DFT results

Q: What does harmonic transition-state theory on RPBE//rev-vdW-DF2 give for breakdown of CH₂NH₂ already adsorbed on ruthenium (101̄5) into CH₂* and NH₂*?
A: The base-10 logarithm of the forward reaction rate constant in s⁻¹ at 200 °C is 3.1, the base-10 logarithm of the forward reaction rate constant in s⁻¹ at 300 °C is 4.9, the base-10 logarithm of the forward reaction rate constant in s⁻¹ at 400 °C is 6.3 and the log10 kb (s⁻¹ per site, unit coverages) at 300 °C is -1.1.

Q: What does harmonic transition-state theory on rev-vdW-DF2 give for the surface reaction cyclo[C(CC)CCHCHCHCH](ads) → cyclo[CCCHCHCHCH](ads) + C2(ads) on Mo(111) (remark: this method missed its lab check on barriers)?
A: The base-10 logarithm of the forward reaction rate constant in s⁻¹ at 200 °C is 5.7, the base-10 logarithm of the forward reaction rate constant in s⁻¹ at 300 °C is 7.0, the base-10 logarithm of the forward reaction rate constant in s⁻¹ at 400 °C is 7.9 and the log10 kb (s⁻¹ per site, unit coverages) at 300 °C is 1.0.